B3LYP predicts that Pb4Hf2TiSnO12 (space group Imm2) (remark: doubtful: it includes the strain energy of another functional's geometry) has a ΔH_mix relative to Pb2HfTiO6 (Amm2) and Pb2HfSnO6 (Amm2) of -0.306 meV/atom.